Computed values

Task: estimate the rev-vdW-DF2 result for dissociation of adsorbed Mo(cyclo[CCHCHCHCHCH])(C₆H₆) into Mo(C₆H₆)* and cyclo[CCHCHCHCHCH]* on Mo(110) (remark: this method missed its lab check; the barrier may be too low, as DFT didn't follow the whole path; the barrier may be far too high, as the path may not begin at the reactant's lowest pose).
Answer: Ea from the adsorbed reactant 1.02 eV

Task: estimate the optB88-vdW//rev-vdW-DF2 result for SiH₂OC(CH₃)(CHC(CH₃)(O))* → acac* + SiH₂* on Ru(101̄5) (acac: acetylacetonate) (remark: the same calculation in rev-vdW-DF2 missed its lab check; only an estimate, as no saddle converged).
Answer: Ea from the adsorbed reactant 0.30 eV